DFT results

amorphous InGaZnO4 quenched at 3 K/ps, O atom (bonded to 1 In, 1 Ga and 2 Zn; to 1 In and 3 Zn without the defect; 2.91 Å from the defect) at an O vacancy holding one H (charge -1; as H on metal; the missing O was bonded to 2 In, 1 Ga and 1 Zn; nearest metals In at 1.3 Å, In at 2.1 Å, Ga at 2.3 Å, Zn at 2.7 Å and Ga at 3.4 Å) by r²SCAN (remark: such values missed their lab check; a learned potential made the glass; metals trap two of the electrons, and in HSE06 such forms are almost never as stable as charge +1) → quadrupole coupling C_Q of ¹⁷O 2.50 MHz, field-gradient asymmetry η 0.77